At the HSE06 level, CdZn3Se2STe (Cm, #8) shows a calculated band gap of 1.80 eV.

According to PET-OMat-S (machine-learned potential), AlB4P5 (R3m) (remark: without LO-TO splitting) has a highest zone-center phonon of 780 cm⁻¹.

At the AM05 level, BAlIn2N3P (Amm2, #38) shows a volume of 13.4 Å³ per atom.

At the r2SCAN level, zinc-blende CdS (F-43m) (+4.5% shear strain between [001] and [110]) shows a static dielectric constant of 9.1. In experiments on unstrained CdS (P63mc), the static permittivity is 9.02 (300 K, for shear acoustic mode).

At the PBEsol level, L12 Pt3In (Pm-3m) (+2.25% uniaxial strain along [111], other dimensions held) (remark: without LO-TO splitting) shows a highest zone-center phonon of 178 cm⁻¹.

According to r2SCAN+D4, CsAlS2 (cesium aluminum sulfide) (C2/c, #15) has a mean electronic relative permittivity of 3.308 and a long-wavelength refractive index (mean over directions) of 1.819.

According to r2SCAN, TaNbAsSb (Pc, #7) has a lowest optical phonon at the zone centre (negative if imaginary) of 84.78 cm⁻¹.

According to PBEsol, BaScAgTeSe2 (Cmc2_1, #36) (remark: doubtful) has a mean electronic relative permittivity of 9.787 and a long-wavelength refractive index (mean over directions) of 3.128.